a-InGaZnO4 model prepared by cooling at 270 K/ps, O atom (of a hydroxyl; neighbours In at 2.15 Å (which has 5 O), In at 2.19 Å (6 O); H at 0.972 Å; 0.97 Å from the defect) at interstitial H (charge +1; as a hydroxyl; nearest metals Zn at 2.6 Å, In at 2.6 Å, In at 2.7 Å, Ga at 3.4 Å and Ga at 3.4 Å); r2SCAN with half a core hole (remark: such values missed their lab check; a learned potential made the glass); O K-edge NEXAFS onset shift referenced to the same atom without the defect 2.61 eV; centre-of-gravity shift of the O K-edge absorption spectrum with respect to the same atom in the defect-free cell 1.39 eV
a-InGaZnO (In:Ga:Zn = 1:4:1), O atom (of a hydroxyl; neighbours Ga at 1.86 Å (which has 4 O), Zn at 2.02 Å (5 O); H at 0.969 Å; 0.97 Å from the defect) at interstitial H (charge +1; as a hydroxyl; nearest metals Ga at 2.3 Å, Zn at 2.5 Å, Ga at 2.5 Å, Ga at 2.5 Å and Zn at 2.8 Å); LAK with a full core hole on r2SCAN geometries (remark: such values missed their lab check; a learned potential made the glass); O K-edge NEXAFS onset shift referenced to the same atom without the defect 1.69 eV; centre-of-gravity shift of the O K-edge absorption spectrum with respect to the same atom in the defect-free cell 0.48 eV
amorphous In-Zn mixed oxide with a molar In-to-Zn ratio of 1:5, O atom (of a hydroxyl; neighbours Zn at 2.04 Å (which has 4 O), Zn at 2.06 Å (4 O), In at 2.47 Å (6 O); H at 0.989 Å; 0.99 Å from the defect) at interstitial H (charge +1; as a hydroxyl; nearest metals Zn at 2.4 Å, Zn at 2.4 Å, Zn at 2.5 Å, In at 2.7 Å and Zn at 2.7 Å); LAK with a full core hole on r2SCAN geometries (remark: such values missed their lab check; a learned potential made the glass); O K-edge NEXAFS onset shift referenced to the same atom without the defect 1.84 eV; centre-of-gravity shift of the O K-edge absorption spectrum with respect to the same atom in the defect-free cell 1.16 eV
amorphous Ga-Zn mixed oxide with a molar Ga-to-Zn ratio of 1:1, O atom (neighbours Ga at 1.85 Å (which has 4 O), Zn at 1.93 Å (4 O), Zn at 2.09 Å (3 O), Zn at 2.13 Å (3 O); 3.22 Å from the defect) at an O vacancy (charge 0; the missing O was bonded to 1 Ga and 3 Zn; nearest metals Zn at 1.5 Å, Zn at 1.6 Å, Zn at 1.9 Å, Ga at 1.9 Å and Zn at 3.7 Å); LAK with a full core hole on r2SCAN geometries (remark: such values missed their lab check; a learned potential made the glass); O K-edge NEXAFS onset shift referenced to the same atom without the defect 0.04 eV; centre-of-gravity shift of the O K-edge absorption spectrum with respect to the same atom in the defect-free cell 0.34 eV
amorphous Ga-Zn mixed oxide with a molar Ga-to-Zn ratio of 5:1, O atom (neighbours Ga at 1.84 Å (which has 4 O), Ga at 1.84 Å (4 O), Zn at 2.06 Å (4 O); 2.35 Å from the defect) at an O vacancy (charge +2; the missing O was bonded to 3 Ga and 1 Zn; nearest metals Zn at 2.3 Å, Ga at 2.4 Å, Ga at 2.5 Å, Ga at 2.6 Å and Ga at 3.2 Å); LAK with a full core hole on r2SCAN geometries (remark: such values missed their lab check; a learned potential made the glass; includes a lasting rearrangement of the glass); O K-edge NEXAFS onset shift referenced to the same atom without the defect -0.18 eV; centre-of-gravity shift of the O K-edge absorption spectrum with respect to the same atom in the defect-free cell -0.02 eV
amorphous Ga-Zn oxide (Ga:Zn = 1:5), O atom (neighbours Ga at 1.80 Å (which has 3 O), Ga at 1.86 Å (4 O), Zn at 1.99 Å (4 O); 2.76 Å from the defect) at an O vacancy (charge +2; the missing O was bonded to 2 Ga and 1 Zn; nearest metals Ga at 2.1 Å, Zn at 2.6 Å, Zn at 3.0 Å, Ga at 3.3 Å and Zn at 3.4 Å); r2SCAN with a full core hole (remark: such values missed their lab check; a learned potential made the glass); O K-edge NEXAFS onset shift referenced to the same atom without the defect -0.53 eV; centre-of-gravity shift of the O K-edge absorption spectrum with respect to the same atom in the defect-free cell -0.06 eV
a-InGaZnO (In:Ga:Zn = 3:2:1), O atom (neighbours Ga at 1.86 Å (which has 4 O), Zn at 1.92 Å (4 O), In at 2.15 Å (5 O); 2.91 Å from the defect) at an O vacancy (charge 0; the missing O was bonded to 3 In; nearest metals In at 1.7 Å, In at 2.0 Å, In at 2.3 Å, Ga at 3.0 Å and Ga at 3.5 Å); LAK with a full core hole on r2SCAN geometries (remark: such values missed their lab check; a learned potential made the glass); O K-edge NEXAFS onset shift referenced to the same atom without the defect -0.46 eV; centre-of-gravity shift of the O K-edge absorption spectrum with respect to the same atom in the defect-free cell 0.12 eV
amorphous In-Zn oxide (In:Zn = 5:1), O atom (neighbours Zn at 2.00 Å (which has 4 O), In at 2.06 Å (4 O), In at 2.18 Å (6 O), In at 2.33 Å (6 O); 3.22 Å from the defect) at an O vacancy (charge 0; the missing O was bonded to 3 In and 1 Zn; nearest metals In at 1.8 Å, Zn at 2.4 Å, In at 2.6 Å, In at 2.7 Å and In at 3.0 Å); r2SCAN with half a core hole (remark: such values missed their lab check; a learned potential made the glass; it may ionize in a larger cell); O K-edge NEXAFS onset shift referenced to the same atom without the defect -0.28 eV; centre-of-gravity shift of the O K-edge absorption spectrum with respect to the same atom in the defect-free cell 0.28 eV
a-InGaZnO (In:Ga:Zn = 3:1:1), O atom (of a hydroxyl; neighbours In at 2.21 Å (which has 6 O), In at 2.23 Å (6 O), In at 2.29 Å (6 O); H at 0.972 Å; 0.97 Å from the defect) at interstitial H (charge +1; as a hydroxyl; nearest metals In at 2.6 Å, In at 2.6 Å, In at 2.6 Å, Ga at 2.7 Å and In at 2.8 Å); r2SCAN with half a core hole (remark: such values missed their lab check; a learned potential made the glass; includes a lasting rearrangement of the glass); O K-edge NEXAFS onset shift referenced to the same atom without the defect 2.09 eV; centre-of-gravity shift of the O K-edge absorption spectrum with respect to the same atom in the defect-free cell 1.12 eV
amorphous In-Ga mixed oxide with a molar In-to-Ga ratio of 3:1, O atom (of a hydroxyl; neighbours Ga at 2.05 Å (which has 6 O), In at 2.15 Å (6 O); H at 0.973 Å; 0.97 Å from the defect) at interstitial H (charge +1; as a hydroxyl; nearest metals Ga at 2.2 Å, In at 2.6 Å, In at 3.0 Å, Ga at 3.1 Å and In at 3.2 Å); LAK with a full core hole on r2SCAN geometries (remark: such values missed their lab check; a learned potential made the glass); O K-edge NEXAFS onset shift referenced to the same atom without the defect 2.23 eV; centre-of-gravity shift of the O K-edge absorption spectrum with respect to the same atom in the defect-free cell 0.98 eV
amorphous In-Ga mixed oxide with a molar In-to-Ga ratio of 1:2, O atom (neighbours Ga at 1.82 Å (which has 4 O), In at 2.11 Å (6 O), In at 2.14 Å (6 O); 3.88 Å from the defect) at an O vacancy (charge 0; the missing O was bonded to 1 In and 2 Ga; nearest metals Ga at 1.6 Å, Ga at 1.8 Å, In at 2.2 Å, Ga at 3.2 Å and Ga at 3.5 Å); LAK with a full core hole on r2SCAN geometries (remark: such values missed their lab check; a learned potential made the glass); O K-edge NEXAFS onset shift referenced to the same atom without the defect -0.43 eV; centre-of-gravity shift of the O K-edge absorption spectrum with respect to the same atom in the defect-free cell -0.16 eV